crystal; space group; case; method; remark; result
hexagonal Ru; P6_3/mmc; Hf substituting for Ru at the I1 intrinsic stacking fault on (0001); RPBE on r2SCAN geometries; not checked against measurements; segregation energy at the site closest to the fault plane (negative = bound) -0.362 eV
C_Ni defect 0.7 Å beneath the Si-terminated (111) surface of NiSi2; -; relaxed C position: off-site; rev-vdW-DF2; "this method missed its lab check on pure metals; reference state: a whole plane shifted sideways, so it may depend on the slab's size"; energy of segregation from the corresponding site 3.8 Å deep to this site (negative if favorable) -0.23 eV
hexagonal OZn; P6_3mc; S_O at the (10-10) IDB* inversion domain boundary, defect charge of 0; r2SCAN meta-GGA; not checked against measurements; "segregation energy at the site closest to the fault plane (negative = bound) 0.059 eV; E_seg at the most stable site near the fault, negative for binding -0.007 eV"
hexagonal Hf; P6_3/mmc; Sc substituting for Hf at the I2 intrinsic stacking fault on (0001); r2SCAN meta-GGA; not checked against measurements; "segregation energy at the site closest to the fault plane (negative = bound) 0.116 eV; E_seg at the most stable site near the fault, negative for binding 0.034 eV"
GaN; P63mc; Ge on N's site at the inversion domain boundary of the type IDB* on (10-10), charge -1; PBEsol on r2SCAN geometries; not checked against measurements; "segregation energy at the site closest to the fault plane (negative = bound) 0.175 eV; E_seg at the most stable site near the fault, negative for binding -0.012 eV"
cubic Rh; Fm-3m; P substituting for Rh at an intrinsic stacking fault (ISF) on (111); r2SCAN meta-GGA; "not checked against measurements; a lower structure may be missing"; segregation energy at the site closest to the fault plane (negative = bound) -0.137 eV
Au; Fm-3m; In on Au's site at the top of the slip by 1/6[11-2] on (111); r2SCAN meta-GGA; not checked against measurements; "segregation energy at the site closest to the fault plane (negative = bound) -0.053 eV; change in fault energy per 1% of sites, estimated for a dilute random solid solution -1.9 mJ/m²"
cubic Al; Fm-3m; Ge substituting for Al at the (111) coherent twin boundary; r2SCAN (VASP); not checked against measurements; segregation energy at the site closest to the fault plane (negative = bound) -0.070 eV
Cu; Fm-3m; Pt on Cu's site at the extrinsic stacking fault on (111); PBEsol on r2SCAN geometries; not checked against measurements; "segregation energy at the site closest to the fault plane (negative = bound) 0.012 eV; E_seg at the most stable site near the fault, negative for binding 0.001 eV"
SiC; P63mc; As on Si's site at the double Shockley stacking fault (6,2) on (0001), 4H polytype, Zhdanov numbers counted towards the Si face, charge +1; HSE06 on r2SCAN geometries; not checked against measurements; "dopant segregation energy at the site closest to the fault plane, taken from the side of the polar fault with the lower dopant energy, negative values meaning segregation is favored 0.088 eV; minimum segregation energy over sites near the planar fault, for the side of the polar fault on which the defect has the lower energy, negative if bound to the fault 0.021 eV"
cubic Ir; Fm-3m; Be substituting for Ir at an intrinsic stacking fault (ISF) on (111); RPBE on r2SCAN geometries; not checked against measurements; segregation energy at the site closest to the fault plane (negative = bound) -0.301 eV
δ-Ni2Si(100) slab in which one Si atom 3.1 Å below the Ni-terminated surface is replaced by In; -; b < a < c setting; rev-vdW-DF2; this method missed its lab check on pure metals; energy of segregation from the corresponding site 3.5 Å deep to this site (negative if favorable) 0.09 eV